LAK on r²SCAN geometries predicts that an H atom (neighbours Zn at 1.65 Å (which has 4 O), Zn at 2.11 Å (3 O), In at 2.25 Å (3 O); nearest O at 2.65 and 2.71 Å) at an O vacancy holding one H (charge 0; as H on metal; the missing O was bonded to 1 In and 3 Zn; nearest metals In at 1.6 Å, Zn at 2.2 Å, Zn at 2.3 Å, Zn at 3.0 Å and In at 3.2 Å) in amorphous InGaZnO4 (remark: a learned potential made the glass; it may ionize in a larger cell; this form is never the stable one in HSE06) has a net s spin on the atom (in its PAW sphere) of 0.036 electrons.